Simulation summary

At the DFT-r2SCAN level, Ba5Sb3 [P63/mcm] shows a density of electronic states g(E) within roughly 0.4 eV on either side of the Fermi level of 0.404 states/eV per atom.